Q: What does r2SCAN+U give for MgNiFe4O8 (C2/m)?
A: The formation energy is -1.85 eV/atom.

Q: What does DFT-r2SCAN give for Rh1 Y1 Zr2 (P4mm, tetragonal)?
A: The formation energy is -0.38 eV/atom.

Q: What does DFT-r2SCAN give for La5 Pt1 Zn4 (P4/mmm, tetragonal)?
A: The formation energy is -0.50 eV/atom.

Task: estimate the DFT-r2SCAN result for Ba3 O9 Ru2 Sr1 (P-3m1, trigonal).
Answer: formation energy -2.31 eV/atom

Q: What does DFT-r2SCAN give for La4Sn5Si2 (P2/m)?
A: The formation energy is -0.75 eV/atom.

Q: What does DFT-r2SCAN give for C3 Ge3 Nb2 Ti4 (C2/c, monoclinic)?
A: The formation energy is -0.80 eV/atom.

Task: estimate the DFT-r2SCAN result for Al1 Cu1 Mg1 (Imma, orthorhombic).
Answer: formation energy -0.20 eV/atom

Task: estimate the DFT-r2SCAN result for Ba1 Be1 Np1 S4 (P21/m, monoclinic).
Answer: formation energy -1.83 eV/atom

Q: What does r2SCAN+rVV10 give for NbTe2 (niobium(IV) telluride) (R3m, rhombohedral)?
A: The formation energy is -0.54 eV/atom.

Q: What does DFT-r2SCAN give for Ca1 Cu4 Y1 (Imm2, orthorhombic)?
A: The formation energy is -0.16 eV/atom.

Task: estimate the r2SCAN+U+rVV10 result for Br3 I3 Ti2 (P-62m, hexagonal).
Answer: formation energy -1.16 eV/atom

Task: estimate the DFT-r2SCAN result for FeNiAs (P4/nmm).
Answer: formation energy -0.13 eV/atom

Q: What does DFT-r2SCAN give for F6 In1 Na1 Si1 (P312, trigonal)?
A: The formation energy is -3.02 eV/atom.

Task: estimate the DFT-r2SCAN result for double perovskite Ca2AlNbO6.
Answer: formation energy -3.29 eV/atom

Task: estimate the DFT-r2SCAN result for Na2Zn(OH)4 (sodium tetrahydroxidozincate) (P21/c, monoclinic).
Answer: formation energy -1.40 eV/atom

Q: What does DFT-r2SCAN give for B1 Ga1 Mg2 O5 (Pbam, orthorhombic)?
A: The formation energy is -2.70 eV/atom.

Task: estimate the DFT-r2SCAN result for GaHfSe (P4/nmm).
Answer: formation energy -0.96 eV/atom

Q: What does DFT-r2SCAN give for Li2Tl3NpS6 (C2/m)?
A: The formation energy is -0.90 eV/atom.

Task: estimate the DFT-r2SCAN result for Cr3 Ge1 N1 (P-421m, tetragonal).
Answer: formation energy -0.32 eV/atom

Task: estimate the r2SCAN+rVV10 result for Ba2SrSb2 (P21/c).
Answer: formation energy -1.24 eV/atom

Q: What does DFT-r2SCAN give for LaYSi (I4/mmm)?
A: The formation energy is -0.62 eV/atom.

Q: What does DFT-r2SCAN give for Ho1 K2 Np1 O6 (Fm-3m, cubic)?
A: The formation energy is -2.89 eV/atom.

Task: estimate the DFT-r2SCAN result for Co2 Ga3 Ni1 (P4/mmm, tetragonal).
Answer: formation energy -0.25 eV/atom

Q: What does DFT-r2SCAN give for Ag1 Hf1 In2 (P4/mmm, tetragonal)?
A: The formation energy is -0.18 eV/atom.

Q: What does r2SCAN+rVV10 give for C8H7BrO4 (P21/c, monoclinic)?
A: The formation energy is -0.36 eV/atom.

Task: estimate the r2SCAN+U+rVV10 result for Tl2CaMnBr6 (R-3).
Answer: formation energy -1.43 eV/atom

Q: What does DFT-r2SCAN give for Sc6Pd5Ge (P2/m)?
A: The formation energy is -0.89 eV/atom.

Task: estimate the r2SCAN+rVV10 result for Ba1 Mg1 Se3 Sr1 (Pnma, orthorhombic).
Answer: formation energy -2.06 eV/atom

Task: estimate the DFT-r2SCAN result for Ca1 Ir1 Pd1 Y1 (F-43m, cubic).
Answer: formation energy -0.71 eV/atom

Task: estimate the DFT-r2SCAN result for Sr2Pt4GeAs3 (P-4m2).
Answer: formation energy -0.83 eV/atom

Task: estimate the r2SCAN+rVV10 result for Np1 Ra2 S4 (Pbam, orthorhombic).
Answer: formation energy -2.12 eV/atom

Q: What does DFT-r2SCAN give for Cu2 In9 Y3 (Immm, orthorhombic)?
A: The formation energy is -0.35 eV/atom.